AgNiPS4 [No. 62] by r2SCAN+rVV10 => energy of formation -0.32 eV/atom
titanyl nitrate [No. 11] by r2SCAN+rVV10 => energy of formation -1.17 eV/atom